[r2SCAN+D3(BJ)] Be₂Zr(112̄0) surface (space group No. 191), 9.5 Å thick: DOS within ~0.2 eV of EF = 0.915 states/eV per atom
[r²SCAN] GeMn₂SiSr (space group No. 63): incompressibility = 64 GPa
[BEEF-vdW] CrCs₄Te₄(110) surface (space group No. 121), 10.6 Å thick: calculated band-gap energy = 0.58 eV
[MACE-MPA-0 (machine-learned potential)] ZrTa2Ir9 (space group P4/mmm), neutral H interstitial, 24-atom cell, from the pure elements: formation energy E_f = 0.31 eV